Computed values

crystal & system & method & remark & result \\
\hline
gaseous CdF & name: cadmium monofluoride & ωB97M-V without VV10//ωB97X-D3(BJ) & - & magnitude of the dipole moment 3.75 D \\
R3m InGaZnO4 with Ti substituted for 4% of the Ga atoms (4.9×10²⁰ cm⁻³) & crystal with Ga and Zn in separate layers, periodic array of neutral dopants, at the undoped r2SCAN lattice, no spin-orbit coupling & LAK on r²SCAN geometries & not checked against measurements & EF − E_CBM 0.746 eV \\
bare, unpassivated (001) surface of the C54 polymorph of TiSi2 & F atom (bonded to W; F-W 1.95 Å; one of 2 alike) of intact adsorbed WF6, coverage 0.64 per nm² & r²SCAN ΔSCF on r²SCAN+rVV10 geometries & not checked against measurements; the thin slab distorts; the surface is metastable, as it has a lower form; at best metastable, as a reacted form is lower & F 1s core-electron binding energy shift (ΔCEBE) relative to F bound to W in an isolated WF6 molecule once the adsorbate-free substrate's work function is added -6.22 eV; ΔBE_initial(F 1s) vs. F bonded to W in WF6(g), with Φ of the adsorbate-free surface added -3.59 eV; F 1s BE shift due to final-state effects, referenced to F bound to W in WF6 vapor (WF of the adsorbate-free surface added to the BE) -2.63 eV \\
(110) 180° DW in polar Pca21-phase Hf0.75Zr0.25O2 & with the tetragonal pattern kept and the polar layers shifted by half a cell, cations ordered with one Zr in each 12-atom cell & r²SCAN+rVV10 & not checked against measurements & theoretical energy gap (of a single domain, on the supercell's k-mesh) 4.7 eV; theoretical energy gap (with the walls, on the supercell's k-mesh) 4.6 eV; VBM shift relative to a single domain 0.09 eV; ΔE_CBM (vs. single domain) -0.02 eV \\